Calculations on Bi1 O1 P1 Sr4 in I4mm, no. 107 with HLE17 (remark: doubtful) yield a hole effective mass (harmonic mean over directions) of 0.406 m₀.
With PET-MAD-S 1.6 (machine-learned potential), we obtain for Al1 Cu1 Ru2 in P4mm, no. 99 a G_H of 102.9 GPa, a modulus of elasticity (Hill average) of 262.8 GPa, a second-order elastic constant C11 of 325.9 GPa, a second-order elastic constant C12 of 109.4 GPa, a second-order elastic constant C13 of 172.8 GPa and a second-order elastic constant C33 of 215.9 GPa.
Calculations on Al2 As5 Ga2 In1 in Cm, no. 8 with PBEsol+D3(BJ) yield a calculated VBM–CBM gap of 0.85 eV.
Calculations on Bi1 Cs1 K1 Sc1 Te4 in P2/m, no. 10 with HSE06 hybrid DFT yield an E_form of -1.06 eV per atom.
With HSE06 hybrid DFT, we obtain for Nb3 Ni1 Pd2 Ti6 in Cmmm, no. 65 a DOS near E_F (about ±0.4 eV) of 0.744 states/eV per atom and a highest zone-center phonon frequency of the computed cell of 269.7 cm-1.
With optB88-vdW, we obtain for Hf1 In1 S1 Se1 in R3m, no. 160 a DOS near E_F (about ±0.2 eV) of 0.453 states/eV per atom and a mean carrier speed at the Fermi energy of 4.918 10⁵ m/s.
Calculations on B1 Hg2 Li1 Se4 in I-4, no. 82 ((001) plane strained biaxially by +3%, remaining dimensions unchanged) with HSE06 hybrid DFT yield a calculated VBM–CBM gap of 1.30 eV.
With DFT-LDA, we obtain for ordered In₀.₅Ga₀.₅Te in P4/mmm, no. 123 (at 6 GPa) a DOS near E_F (about ±0.2 eV) of 0.425 states/eV per atom.
With BEEF-vdW, we obtain for MgY2Te4 in R-3m a CBM effective mass of 0.46 m₀.
With DFT (PBEsol), we obtain for Ga3 N1 P1 Sb1 in P3m1, no. 156 an E_form of -0.01 eV per atom.
With HSE06 hybrid DFT, we obtain for Au1 Cd5 in P-62m, no. 189 a mean atomic volume of 20.5 Å³ per atom.
With DFT (PBEsol), we obtain for B2 P1 Sb1 in P-4m2, no. 115 an a-axis length of 3.426 Å, a unit-cell edge length c of 4.906 Å, a crystal density of 5.026 g/cm3, an avg. NN distance r_NN of 2.063 Å, a minimum distance from Sb to its nearest neighbors of 2.208 Å and a distance from Sb to its farthest first-shell neighbor of 2.208 Å.
Calculations on La2 Na2 S3 Se1 in Cm, no. 8 with r2SCAN0 yield a calculated VBM–CBM gap of 4.21 eV.
With BLYP, we obtain for Au1 Ca1 La2 in R-3m, no. 166 (remark: doubtful: it includes the strain energy of another functional's geometry) an E_form of -0.30 eV per atom.
With DFT-LDA, we obtain for Al2 Ga2 P3 Sb1 in C2, no. 5 (remark: without LO-TO splitting) a highest Γ-point phonon frequency of 439 cm-1.
With r2SCAN-L, we obtain for Ca1 F6 Sn1 in Fm-3m, no. 225 a calculated VBM–CBM gap of 5.96 eV.